{"compound": "ALD surface step H₂* + Cl* → HCl* + H* on Ir(111) with 7.8 nm⁻² of preadsorbed Cl", "system": "1.03 nm² cell", "method": "optB88-vdW//rev-vdW-DF2", "remark": "the same calculation in rev-vdW-DF2 missed its lab check on clean surfaces' barriers; the layer rearranges into a higher form than its reference, and a lower one may exist; the search may have missed a lower arrangement of the layer", "activation barrier with respect to the separately adsorbed reactants [eV]": 0.42, "reverse activation energy relative to the separately adsorbed products [eV]": 0.56}
{"compound": "reaction Ru(EtCp)2* + O* → Ru(EtCp)* + cyclo[C(CH2CH3)(O)CHCHCHCH]* on Ru(10-15) precovered with 5.9 O per nm²", "system": "1.69 nm² cell", "method": "r2SCAN+rVV10//rev-vdW-DF2", "remark": "the same calculation in rev-vdW-DF2 missed its lab check on clean surfaces' barriers; the layer rearranges into a higher form than its reference, and a lower one may exist; an adsorbate's ring lies on the surface, and has nearly left its metal; an adsorbed state may be short-lived; the search may have missed a lower arrangement of the layer; only an estimate, as no saddle converged", "activation barrier with respect to the separately adsorbed reactants [eV]": 2.42}